When the C vacancy at the Si core of the Frank partial of vacancy type in SiC [P63mc] (4H polytype, Burgers vector 1/4[0001], line along ⟨11-20⟩, fault plane (0001), lowest core structure found, one defect per 12.3 Å of line) is calculated with r²SCAN (remark: this method missed its lab check in Si; may include the metastable core's own relaxation), the binding energy to the dislocation (positive if they attract, Fermi level at mid-gap, charge 0 at the core and +2 in the bulk) is 2.97 eV, the binding energy to the dislocation (positive if they attract, charge +2) is 1.89 eV, the binding energy to the dislocation (positive if they attract, charge +1) is 2.51 eV and the binding energy to the dislocation (positive if they attract, charge 0) is 2.99 eV.
When substitutional S on the As site at the Al-core 90° Shockley partial in aluminium arsenide [F-43m, #216] (Burgers vector 1/6⟨112⟩, line along ⟨110⟩, glide plane (111), core structure: glide set, with the double-period reconstruction, one defect per 16.1 Å of line) is calculated with r²SCAN (remark: this method missed its lab check in Si; includes the potential of a charged line, which depends on the cell), the binding energy to the dislocation (positive if they attract, Fermi level 0.78 eV above the valence band) is 0.68 eV and the binding energy to the dislocation (positive if they attract, Fermi level 1.29 eV above the valence band) is 0.68 eV.
When substitutional N on the As site at a perfect screw dislocation in gallium monoarsenide [F-43m, #216] (Burgers vector 1/2⟨110⟩, line along ⟨110⟩, core structure: glide set, reconstructed with a double period, one defect per 16.0 Å of line) is calculated with r²SCAN (remark: this method missed its lab check in Si), the binding energy to the dislocation (positive if they attract, Fermi level 0.14 eV above the valence band) is 0.54 eV and the binding energy to the dislocation (positive if they attract, Fermi level 0.79 eV above the valence band) is 1.10 eV.
When substitutional Bi on the Ge site at a perfect screw dislocation in germanium [Fd-3m, #227] (Burgers vector 1/2⟨110⟩, line along ⟨110⟩, core structure: glide set, reconstructed with a double period, one defect per 16.1 Å of line) is calculated with r²SCAN (remark: this method missed its lab check in Si; the clean core has a lower form, which was corrected for), the binding energy to the dislocation (positive if they attract, Fermi level 0.05 eV above the valence band) is 0.38 eV and the binding energy to the dislocation (positive if they attract, Fermi level 0.15 eV above the valence band) is 0.42 eV.
We ran dielectric-dependent r²SCAN hybrid on r²SCAN geometries on Be interstitial at the perfect 60° dislocation in elemental silicon [Fd-3m, #227] (Burgers vector 1/2⟨110⟩, line along ⟨110⟩, glide plane (111), core structure: glide set, with a 5/7 ring and its core atoms paired along the line, one defect per 15.4 Å of line) (remark: the same calculation in r2SCAN missed its lab check) and found that its binding energy to the dislocation (positive if they attract, Fermi level at mid-gap, charge 0 at the core and +1 in the bulk) is 1.37 eV.
We ran r²SCAN on substitutional Si on the C site at the interstitial-type Frank partial dislocation in carbon [Fd-3m, #227] (Burgers vector 1/3⟨111⟩, line along ⟨110⟩, fault plane (111), core structure: 5/7 ring, with every atom fourfold, one defect per 10.1 Å of line) (remark: this method missed its lab check in Si) and found that its binding energy to the dislocation (positive if they attract, Fermi level 0.14 eV above the valence band) is 3.38 eV and its binding energy to the dislocation (positive if they attract, Fermi level 3.3 eV above the valence band) is 3.38 eV.
When Co replacing Al at an edge-type threading dislocation with an a-type Burgers vector in aluminium nitride [P6<sub>3</sub>mc, #186] (Burgers vector 1/3⟨11-20⟩, line along [0001], glide plane (1-100), core structure: 4 ring, one defect per 10.0 Å of line) is calculated with HSE06 on r²SCAN geometries (remark: the same calculation in r2SCAN missed its lab check in Si; the clean core has a lower form, which was corrected for), the binding energy to the dislocation (positive if they attract, charge -1) is 1.27 eV, the binding energy to the dislocation (positive if they attract, charge +1) is 1.40 eV and the binding energy to the dislocation (positive if they attract, charge 0) is 1.22 eV.
When Mn on In's site at the P core of the Lomer edge dislocation in InP [F-43m] (Burgers vector 1/2⟨110⟩, line along ⟨110⟩, glide plane (001), core structure: 5/7 ring, one defect per 16.7 Å of line) is calculated with HSE06 on r²SCAN geometries (remark: the same calculation in r2SCAN missed its lab check in Si; the crystal between the cell's cores is strongly sheared), the binding energy to the dislocation (positive if they attract, charge 0) is 0.44 eV.